At the r2SCAN+rVV10 with HSE06 band edges level, a tellurium-on-gallium antisite in chalcopyrite copper gallium ditelluride shows a zero-phonon transition energy for hole capture by the q = -1 defect of 0.74 eV, a relaxation energy E_rel (hole capture, initial charge -1) of 0.17 eV, an average phonon energy for hole capture in charge state -1 of 10 meV, a classical activation energy for non-radiative capture of a hole by the defect with charge -1 of 0.46 eV, a photoluminescence peak energy for radiative recombination of a valence-band hole with the defect in charge state -1 of 0.57 eV and a spectral width of the emission at room temperature (h⁺ capture, initial q = -1) of 0.23 eV.